Q: What does rev-vdW-DF2 give for Al(CH3)2 adsorbed on Al-terminated Al3Ti(110) precovered with 17.9 Ti per nm² (1.4 nm² cell) (remark: the surface itself rearranges; the program warned about an electronic state; the layer rearranges into a lower form than its reference)?
A: The d(Al_ads–Ti_surf), shortest is 2.65 angstrom, the d(C_ads–Ti_surf), shortest is 2.33 angstrom, the length of the longest Al-C bond within the adsorbed species is 2.34 angstrom and the length of the longest C-H bond within the adsorbed species is 1.13 angstrom.